Computed values

Formula & Case & Theory & Remark & Result \\
\hline
a-InGaZnO$_{4}$ with OH coverage of 6.9 nm⁻² & I atom (bonded to Zn of the surface; accepting an H bond from O) of reacted SiH2I2 (split into SiH2 (on O), I (on Zn) and I (on In)), at a coverage of 0.86/nm² & HSE06 ΔSCF on r2SCAN+rVV10 geometries & its lab check passed, but had no case like this; one small patch, and a learned potential made the glass; the surface is metastable, as it has a lower form; other products may be lower & I 3d5/2 core ionization energy (relative to the vacuum level of the surface with no adsorbate, calibrated using one experimental peak) 623.89 eV \\
gaseous As(tBu) & name: (tert-butyl)arsenic & ωB97M-V//ωB97X-D3(BJ) & not checked against measurements & first vertical ionization energy 8.26 eV; IE_ad (rearranged cation structure) 7.73 eV; vertical electron affinity EA_v 0.83 eV; EA (adiabatic) 0.92 eV; VDE of the anion 0.91 eV \\
β-Si3N4(0001) with 6.0 F and 6.0 NH per nm² & recoil ejection of NH from the surface, surface-normal impulse toward the vacuum on all of NH, linked to the slab by 2 N–Si bonds, its N located 1.32 Å below the uppermost atom, 1.50 nm² cell at 0 K & r2SCAN molecular dynamics & not checked against measurements & estimated outward kinetic energy of the ejected NH after a recoil of 12.06 eV 0.39 eV; estimated outward kinetic energy of the ejected NH after a recoil of 12.58 eV 1.80 eV; estimated outward kinetic energy of the ejected NH after a recoil of 13.7 eV 3.61 eV \\
pristine Ir(111) & ordered monolayer of the phosphonic acid C8H19O3P (R-PO(OH)2 → RPO3H* + ½ H2, R = octyl), packing density 5.24 molecules/nm², 1 per supercell & rev-vdW-DF2 & not checked against measurements & bare-surface work function Φ$_{0}$ 5.79 eV \\
amorphous HfO$_{2}$ with 6.7×10¹⁴ OH/cm² & reaction Hhfac → hfac* + H* (by O-H scission; Hhfac = hexafluoroacetylacetone (enol)), slab cell with a surface area of 1.19 nm² & r2SCAN+rVV10 & one patch of a glass that a learned potential made & length of the new H-O bond in the product 0.99 angstrom; length of the new O-Hf bond in the product 2.30 angstrom \\
an isolated pair of neutral Ti and Zn atoms & lowest electronic state found, spin-unrestricted & scalar-relativistic r2SCAN & - & difference between the numbers of majority- and minority-spin electrons at 1.8 Å 4; difference between the numbers of majority- and minority-spin electrons at 2 Å 4; difference between the numbers of majority- and minority-spin electrons at 2.2 Å 4; difference between the numbers of majority- and minority-spin electrons at 2.4 Å 4 \\
decomposition of surface-bound MoOI to surface-bound MoO and iodine adatom on Mo(321) & - & RPBE//rev-vdW-DF2 & an earlier saddle may be higher & barrier height from the adsorbed reactant to the transition state 0.06 eV \\
unsupported 6-cation-layer (001) slab cleaved from ferroelectric o-ZrO$_{2}$ (Pca21) & 1 adsorbed H$_{2}$O per face in a 27 Å² cell, negative face given 1 H⁺ taken from the positive face, polar direction c & PBEsol on r2SCAN+rVV10 geometries & not checked against measurements & surface energy (mean of both faces, relative to the crystal and free H2O at 0 K) 0.63 J m⁻²; energy with respect to the bulk monoclinic (P21/c) phase and isolated H$_{2}$O at 0 K 228.0 meV per cation; E(parent bulk) − E(monoclinic P21/c bulk) 52.3 meV per cation \\
TiN (100), bare & H2O adsorbed on a full inhibitor layer of acetic acid (bound by AcOH → C2H3O2* + ½ H2; 5.6 per nm²), slab cell with a surface area of 1.78 nm² & rev-vdW-DF2//r2SCAN+rVV10 & r2SCAN+rVV10 missed its lab check on layers' densities and losses & molecular adsorption energy, E(surface + molecule) − E(surface) − E(molecule) -0.64 eV \\
gas-phase reaction Ni(CO)3(CNMe) → Ni(CO)2(CNMe) + CO & CNMe: methyl isocyanide & CCSD(T)//PBE0-D3(BJ) & - & enthalpy of bond dissociation at 298 K 125.4 kJ mol⁻¹ \\
Si & Fe–Sn complex (Fe$_{\mathrm{i}}$–Sn$_{\mathrm{Si}}$), charge +1, spin 3/2, about C2v symmetry, nucleus: Si with 4 Si at 2.35 to 2.39 Å and 1 Fe at 2.79 Å, 2.79 Å from the atom with the most spin & PBEsol on HSE06 geometries & - & ∫(ρ↑ − ρ↓) dV over the atom's Voronoi cell -0.006 electrons \\
amorphous In-Ga-Zn oxide (In:Ga:Zn = 5:1:3) & O atom (bonded to 3 In; 3.06 Å from the defect) at interstitial H (charge +1; as a hydroxyl; nearest metals In at 2.5 Å, In at 2.5 Å, In at 3.0 Å, In at 3.0 Å and In at 3.0 Å) & DFT (r2SCAN) & not checked against measurements; a learned potential made the glass; without the cell's charged background, about 0.2 eV higher per unit of positive charge; with the core hole its sign may differ & initial-state chemical shift of the O 1s binding energy from its mean in the defect-free film -0.41 eV; ΔE$_{B}$(O 1s, initial state) with respect to the same site in the defect-free cell -0.03 eV \\